Li4CuNi3(PO4)4 [Pm] by r2SCAN+U, with HSE06's ε∞ => highest zone-centre vibrational frequency including the LO shift 1168 cm-1, birefringence in the static limit 0.173
Gd3YO6 [R-3] by r2SCAN, with HSE06's ε∞ => highest zone-centre vibrational frequency including the LO shift 614 cm-1, birefringence in the static limit 0.25
NiO [Fm-3m] by r2SCAN+U, with HSE06's ε∞ => highest zone-centre vibrational frequency including the LO shift 593 cm-1
gadolinium aluminate perovskite [Pnma] by r2SCAN, with HSE06's ε∞ => highest zone-centre vibrational frequency including the LO shift 753 cm-1, birefringence in the static limit 0.162
Li2NiMn(PO4)2 [Pmc21] by r2SCAN+U, with HSE06's ε∞ => highest zone-centre vibrational frequency including the LO shift 1172 cm-1, birefringence in the static limit 0.159
Pb2CoWO6 (lead cobalt tungstate) [C2/m] by r2SCAN+U, with HSE06's ε∞ => highest zone-centre vibrational frequency including the LO shift 813 cm-1
Li4Ni3Sn3Sb2O16 [Cm] by r2SCAN+U, with HSE06's ε∞ => highest zone-centre vibrational frequency including the LO shift 775 cm-1
ZnMnFe4O8 [F-43m] by r2SCAN+U, with HSE06's ε∞ => highest zone-centre vibrational frequency including the LO shift 648 cm-1